Q: What does PBEsol+DMFT give for FeCo2Al4 (I4/mmm)?
A: The long-time d-shell moment in the paramagnet (maximum over sites) is 0.199 μ_B, the maximum instantaneous local moment of a d shell is 1.654 μ_B and the effective mass enhancement is 1.435.